As<sub>4</sub>FeLa<sub>4</sub>O<sub>4</sub>Ru<sub>3</sub> (P-42m) by r2SCAN -> local magnetic moment on Fe 2.44 μB, local magnetic moment on As -0.03 μB
EuF<sub>8</sub>Li<sub>2</sub>Sc (I-4) by r2SCAN -> local magnetic moment on Eu 5.89 μB
Ba<sub>2</sub>O<sub>6</sub>UY (I4/m) by r2SCAN+U -> local magnetic moment on U 0.90 μB
Ba<sub>5</sub>Ga<sub>2</sub>Sn (I4/mcm) by r2SCAN -> local magnetic moment on Ga 0.05 μB
GeMnNi<sub>6</sub> (P4/mmm) by r2SCAN -> local magnetic moment on Mn 3.55 μB
Na2UPuS4 (P2/m) by r2SCAN -> local magnetic moment on U 2.47 μB, local magnetic moment on Pu 4.86 μB
Cu<sub>3</sub>PtRh (C2/m) by r2SCAN -> local magnetic moment on Rh 0.21 μB
Ag<sub>2</sub>FePd<sub>8</sub> (C2/m) by r2SCAN -> local magnetic moment on Fe 3.63 μB